{"compound": "monoclinic ZrO2", "space_group": "P21/c", "system": "Mg on Zr's site next to interstitial H, charge -1, atom: Mg with 7 O at 2.07 to 2.54 Å and 1 H at 2.11 Å, part of the defect", "method": "r2SCAN ΔSCF", "remark": "such values missed their lab check, which had only other elements; the frozen core may make Mg's shifts 10 to 20% too large", "Mg 2p BE shift referenced to the magnesium-on-zirconium defect with charge -2 [eV]": 0.29, "Mg 2p BE shift due to initial-state effects, relative to the Mg-on-Zr defect at q = -2 [eV]": 0.32, "final-state contribution to the Mg 2p core-level shift relative to Mg on the Zr site in charge state -2 [eV]": -0.03}
{"compound": "β-Ga2O3", "space_group": "#12", "system": "Mg atom occupying a Ga lattice site complexed with H at an interstitial site, charge 0, on the Ga site with 6 O at 1.94 to 2.07 Å, atom: Mg with 6 O at 1.97 to 2.19 Å, part of the defect", "method": "r2SCAN ΔSCF", "remark": "such values missed their lab check, which had only other elements; the frozen core may make Mg's shifts 10 to 20% too large", "Mg 2p BE shift referenced to the magnesium-on-gallium defect with charge -1 [eV]": 0.74, "Mg 2p BE shift due to initial-state effects, relative to the Mg-on-Ga defect at q = -1 [eV]": 0.70, "final-state contribution to the Mg 2p core-level shift relative to Mg on the Ga site in charge state -1 [eV]": 0.04}